- anation of aqueous [AgI(H2O)] by I⁻ to give [AgI2]⁻ and H2O: PBE0-D3(BJ)/SMD//B3LYP-D4 with no outer waters (remark: the same calculation in ωB97M-V/SMD missed its lab check; the method's mean absolute error on like measurements is 8.8 log units) log K for binding at 25 °C 10.9
- the aqueous equilibrium [Ni(H2O)6]²⁺ + C2H4O7P2⁴⁻ ⇌ [Ni(C2H4O7P2)(H2O)4]²⁻ + 2 H2O, ligand, in any protonation state: 1-hydroxyethane-1,1-diphosphonate: r2SCAN-D4/SMD//B3LYP-D4 with no outer waters (remark: the same calculation in ωB97M-V/SMD missed its lab check; the method's mean absolute error on like measurements is 8.8 log units) log K for binding at 25 °C 31.6
- complexation reaction [Ga(C2O4)(H2O)4]⁺ + C2O4²⁻ → [Ga(C2O4)2(H2O)2]⁻ + 2 H2O in water, ligand, in any protonation state: oxalate: r2SCAN-D4/SMD//B3LYP-D4 with no outer waters (remark: the same calculation in ωB97M-V/SMD missed its lab check; the method's mean absolute error on like measurements is 8.8 log units) log K for binding at 25 °C 20.2
- formation of [Cd(NO3)(H2O)5]⁺ from [Cd(H2O)7]²⁺ and NO3⁻ with release of 2 H2O in aqueous solution, ligand, in any protonation state: nitrate: LC-ωPBE-D3(BJ)/SMD//B3LYP-D4 with no outer waters (remark: the same calculation in ωB97M-V/SMD missed its lab check; the method's mean absolute error on like measurements is 8.8 log units) log K for binding at 25 °C 3.9
- formation of [Co(C3H2O4)2(H2O)2]²⁻ from [Co(C3H2O4)(H2O)4] and C3H2O4²⁻ with release of 2 H2O in aqueous solution, ligand, in any protonation state: malonate: ωB97M-V/SMD//B3LYP-D4 with no outer waters (remark: this method missed its lab check; the method's mean absolute error on like measurements is 8.1 log units) log K for binding at 25 °C 10.3, standard molar Gibbs energy of reaction at 25 °C -58.9 kJ mol⁻¹
- [Ga(H2O)6]³⁺(aq) + C3H3N2⁻(aq) ⇌ [Ga(C3H4N2)(OH)(H2O)4]²⁺(aq) + H2O, ligand, in any protonation state: imidazole: DLPNO-CCSD(T)/CBS//B3LYP-D4 plus ωB97M-V/SMD solvation with no outer waters (remark: the same calculation in ωB97M-V/SMD missed its lab check; the method's mean absolute error on like measurements is 9.5 log units) log K for binding at 25 °C 27.6
- the aqueous equilibrium [Pd(H2O)4]²⁺ + C2H7NO ⇌ [Pd(C2H7NO)(H2O)2]²⁺ + 2 H2O, ligand, in any protonation state: ethanolamine: PBE0-D3(BJ)/SMD//B3LYP-D4 with no outer waters (remark: the same calculation in ωB97M-V/SMD missed its lab check; the method's mean absolute error on like measurements is 8.8 log units) log K for binding at 25 °C 18.3
- complex formation step Sn(H2O)5²⁺ + Cl⁻ ⇄ SnCl(H2O)3⁺ + 2 H2O in aqueous medium: DLPNO-CCSD(T)/CBS//B3LYP-D4 plus ωB97M-V/SMD solvation with no outer waters (remark: the same calculation in ωB97M-V/SMD missed its lab check; the method's mean absolute error on like measurements is 9.5 log units) log K for binding at 25 °C 15.7
- the aqueous equilibrium [NbCl5(H2O)] + Cl⁻ ⇌ [NbCl6]⁻ + H2O: ωB97M-V/SMD//B3LYP-D4 with 12 explicit outer waters (remark: this method missed its lab check; the method's mean absolute error on like measurements is 1.8 log units) log K for binding at 25 °C -5.6, standard molar Gibbs energy of reaction at 25 °C 31.9 kJ mol⁻¹
- solution-phase equilibrium HO2⁻ + [Bi(H2O2)(OH)(H2O)4]²⁺ ⇌ [Bi(HO2)2(H2O)4]⁺ + H2O (solvent: water), ligand, in any protonation state: peroxide: ωB97M-V/SMD//B3LYP-D4 with no outer waters (remark: this method missed its lab check; the method's mean absolute error on like measurements is 8.1 log units) log K for binding at 25 °C 17.2, standard molar Gibbs energy of reaction at 25 °C -98.1 kJ mol⁻¹
- the aqueous equilibrium [Ga(H2O)6]³⁺ + C5H5N ⇌ [Ga(C5H5N)(H2O)5]³⁺ + H2O, ligand, in any protonation state: pyridine: r2SCAN-D4/SMD//B3LYP-D4 with no outer waters (remark: the same calculation in ωB97M-V/SMD missed its lab check; the method's mean absolute error on like measurements is 8.8 log units) log K for binding at 25 °C 3.6
- aqueous equilibrium [Ni(H2O)6]²⁺ + C10H12N2O8⁴⁻ ⇌ [Ni(C10H12N2O8)(H2O)]²⁻ + 5 H2O, ligand, in any protonation state: ethylenediaminetetraacetate: ωB97M-V/SMD//B3LYP-D4 with no outer waters (remark: this method missed its lab check; the method's mean absolute error on like measurements is 8.1 log units; a species may have a lower form) log K for binding at 25 °C 45.2, standard molar Gibbs energy of reaction at 25 °C -258.0 kJ mol⁻¹
- the aqueous equilibrium [Cu(H2O)6]²⁺ + HS⁻ ⇌ [Cu(HS)(H2O)4]⁺ + 2 H2O, ligand, in any protonation state: sulfide: r2SCAN-D4/SMD//B3LYP-D4 with 12 explicit outer waters (remark: the same calculation in ωB97M-V/SMD missed its lab check; the method's mean absolute error on like measurements is 1.9 log units) log K for binding at 25 °C 9.3
- ligand exchange reaction [Pt(H2O)4]²⁺ + C6H5N3 → [Pt(C6H5N3)(H2O)3]²⁺ + H2O in water, ligand, in any protonation state: benzotriazole: r2SCAN-D4/SMD//B3LYP-D4 with 12 explicit outer waters (remark: the same calculation in ωB97M-V/SMD missed its lab check; the method's mean absolute error on like measurements is 1.9 log units) log K for binding at 25 °C 11.8
- complexation reaction [In(C3H2O4)(H2O)4]⁺ + C3H2O4²⁻ → [In(C3H2O4)2(H2O)2]⁻ + 2 H2O in water, ligand, in any protonation state: malonate: r2SCAN-D4/SMD//B3LYP-D4 with no outer waters (remark: the same calculation in ωB97M-V/SMD missed its lab check; the method's mean absolute error on like measurements is 8.8 log units; a structure keeps a stray imaginary mode) log K for binding at 25 °C 18.1
- [Au(H2O)4]³⁺(aq) + C2H2N3⁻(aq) ⇌ [Au(C2H3N3)(OH)(H2O)2]²⁺(aq) + H2O, ligand, in any protonation state: 1,2,4-triazole: r2SCAN-D4/SMD//B3LYP-D4 with 12 explicit outer waters (remark: the same calculation in ωB97M-V/SMD missed its lab check; the method's mean absolute error on like measurements is 1.9 log units) log K for binding at 25 °C 19.2
- complexation reaction [Ga(C3H2O4)(H2O)4]⁺ + C3H2O4²⁻ → [Ga(C3H2O4)2(H2O)2]⁻ + 2 H2O in water, ligand, in any protonation state: malonate: LC-ωPBE-D3(BJ)/SMD//B3LYP-D4 with no outer waters (remark: the same calculation in ωB97M-V/SMD missed its lab check; the method's mean absolute error on like measurements is 8.8 log units) log K for binding at 25 °C 20.7
- aqueous-phase conversion of [Bi(H2O)8]³⁺ to [Bi(C3H4N2)(OH)(H2O)4]²⁺ by uptake of C3H3N2⁻ and loss of 3 H2O, ligand, in any protonation state: pyrazole: LC-ωPBE-D3(BJ)/SMD//B3LYP-D4 with no outer waters (remark: the same calculation in ωB97M-V/SMD missed its lab check; the method's mean absolute error on like measurements is 8.8 log units) log K for binding at 25 °C 26.6
- [Ru(H2O)6]³⁺(aq) + CHN4⁻(aq) ⇌ [Ru(CH2N4)(OH)(H2O)4]²⁺(aq) + H2O, ligand, in any protonation state: tetrazolate: ωB97M-V/SMD//B3LYP-D4 with 12 explicit outer waters (remark: this method missed its lab check; the method's mean absolute error on like measurements is 1.8 log units) log K for binding at 25 °C 10.2, standard molar Gibbs energy of reaction at 25 °C -58.4 kJ mol⁻¹
- formation of [Fe(C2H7NO)(H2O)5]³⁺ from [Fe(H2O)6]³⁺ and C2H7NO in water with loss of H2O, ligand, in any protonation state: ethanolamine: ωB97M-V/SMD//B3LYP-D4 with 12 explicit outer waters (remark: this method missed its lab check; the method's mean absolute error on like measurements is 1.8 log units) log K for binding at 25 °C 5.6, standard molar Gibbs energy of reaction at 25 °C -31.9 kJ mol⁻¹
- aqueous conversion of [Cu(H2O)4]⁺ and C2H3N into [Cu(C2H3N)(H2O)3]⁺ and H2O, ligand, in any protonation state: acetonitrile: r2SCAN-D4/SMD//B3LYP-D4 with no outer waters (remark: the same calculation in ωB97M-V/SMD missed its lab check; the method's mean absolute error on like measurements is 8.8 log units) log K for binding at 25 °C 8.3
- ligand exchange reaction [Pd(H2O)4]²⁺ + C6H5N3 → [Pd(C6H5N3)(H2O)3]²⁺ + H2O in water, ligand, in any protonation state: benzotriazole: ωB97M-V/SMD//B3LYP-D4 with 12 explicit outer waters plus a DLPNO-CCSD(T) correction found without them (remark: the same calculation in ωB97M-V/SMD missed its lab check; the method's mean absolute error on like measurements is 2.3 log units; a structure keeps a stray imaginary mode) log K for binding at 25 °C 9.1
- aqueous-phase ligand substitution [Ca(H2O)8]²⁺ + SO4²⁻ → [Ca(SO4)(H2O)5] + 3 H2O, ligand, in any protonation state: sulfate: PBE0-D3(BJ)/SMD//B3LYP-D4 with 12 explicit outer waters (remark: the same calculation in ωB97M-V/SMD missed its lab check; the method's mean absolute error on like measurements is 2.2 log units) log K for binding at 25 °C 5.9
- aqueous-phase ligand substitution [Ba(H2O)9]²⁺ + C4H4O6²⁻ → [Ba(C4H4O6)(H2O)7] + 2 H2O, ligand, in any protonation state: L-tartrate: ωB97M-V/SMD//B3LYP-D4 with 12 explicit outer waters (remark: this method missed its lab check; the method's mean absolute error on like measurements is 1.8 log units) log K for binding at 25 °C 3.0, standard molar Gibbs energy of reaction at 25 °C -17.2 kJ mol⁻¹